[r2SCAN+rVV10] Si(111) with a full monolayer of OH groups in on-top sites, band of the bend of OH bonded to Si (4 modes per cell) at the reacting site after the step O-H* + MoO2Cl2 → O-MoO2Cl* + HCl, 1.2 nm² surface cell (remark: an idealized termination; the product may have lower forms): position of the band's lowest-lying mode in the harmonic approximation = 903 cm^-1, harmonic wavenumber of the highest mode in the band = 961 cm^-1, harmonic vibrational frequency for an electric field normal to the surface = 934 cm^-1, harmonic vibrational wavenumber for polarisation in the surface plane = 939 cm^-1
[r2SCAN+rVV10] α-cristobalite SiO2(101) surface with 4.9 single silanol groups per nm², band of the rock of CH3 bonded to Si (the highest in wavenumber of 3 such; 3 modes per cell) at the reacting site after the step Hf-O-H* + SiMe3(NMe2) → Hf-O-SiMe3* + HNMe2 (earlier: HfCl4 binds at O-H and loses Cl as HCl, then H2O replaces the grafted group's Cl with OH, releasing HCl (three times)), 1.6 nm² surface cell (remark: such values missed their lab check in r2SCAN+rVV10; the product may have lower forms): position of the band's lowest-lying mode in the harmonic approximation = 850 cm^-1, harmonic wavenumber of the highest mode in the band = 868 cm^-1, harmonic vibrational frequency for an electric field normal to the surface = 867 cm^-1, harmonic vibrational wavenumber for polarisation in the surface plane = 857 cm^-1
[r2SCAN+rVV10] OH-terminated monoclinic HfO2(001) (7.6 bridging OH nm⁻²), band of the antisymmetric Hf-O stretch of OH bonded to two Hf (3 modes per cell) at the reacting site before the step O-H* + (O)2HfCl2* → (O)3HfCl* + HCl (earlier: HfCl4 binds at O-H and loses Cl as HCl, then the grafted group loses Cl as HCl to another O-H; one surface proton had also moved), 1.1 nm² surface cell (remark: such values missed their lab check in r2SCAN+rVV10; less sure, as it couples to atoms that were held): position of the band's lowest-lying mode in the harmonic approximation = 497 cm^-1, harmonic wavenumber of the highest mode in the band = 544 cm^-1
[r2SCAN+rVV10] hydroxylated α-Al2O3(0001) surface with 15.3 bridging OH groups per nm², band of the rock of CH3 bonded to Si (mixed with the bend of OH bonded to two Al; 4 modes per cell) at the reacting site before the step O-H* + O-SiMe2(NMe2)* → (O)2SiMe2* + HNMe2 (earlier: SiMe2(NMe2)2 binds at O-H and loses NMe2 as HNMe2), 1.4 nm² surface cell (remark: such values missed their lab check in r2SCAN+rVV10): position of the band's lowest-lying mode in the harmonic approximation = 743 cm^-1, harmonic wavenumber of the highest mode in the band = 833 cm^-1